Computed values

crystal, space group, system, theory, remark, highest phonon wavenumber at q = 0 (without LO–TO splitting) [1/cm]
TaAu, P4/nmm, +1.2% uniaxial strain along [100], HSE, without LO-TO splitting, 183
VCr2, Fd-3m, -, r²SCAN, without LO-TO splitting, 465
Ba4 S1 Se3, R-3m, -, r²SCAN+D4, without LO-TO splitting, 215
As1 Cs1 Hg4 P2, P4/mmm, -, SG4, without LO-TO splitting, 193